Computed values

CoVAl in I4mm, on the lattice of CoFeAl by DFT (PBEsol) => mean distance to the nearest neighbour 2.405 Å, mean distance from the V site to its 14 nearest neighbours 2.626 Å
D022 NbAl3, +2% biaxial strain in the (110) plane, other dimensions held by DFT (r2SCAN) => mean distance to the nearest neighbour 2.711 Å, shortest distance from Al to its first shell of neighbours 2.711 Å, longest distance from Al to its first shell of neighbours 2.921 Å